Calculated properties

HSE predicts that Be2C2Si (P63mc, no. 186) has a theoretical minimum direct band gap of 2.84 eV.